According to r²SCAN ΔSCF on r²SCAN+rVV10 geometries, a Br atom (bonded to Hf of the surface; accepting 3 H bonds from O) of reacted HBr (split into Br (on Hf) and H (on O)) on surface-hydroxylated m-HfO$_{2}$(001) (7.6 OH_br/nm²) (surface coverage 0.95 nm⁻²) (remark: not checked against measurements; other products may be lower) has a Br 3d5/2 XPS chemical shift referenced to the Br atom bonded to H in the free HBr molecule of -3.87 eV, an initial-state contribution to the Br 3d5/2 core-level shift relative to Br bonded to H in gas-phase HBr of -1.61 eV and a core-hole screening part of the Br 3d5/2 CLS relative to Br bonded to H in an isolated HBr molecule of -2.26 eV.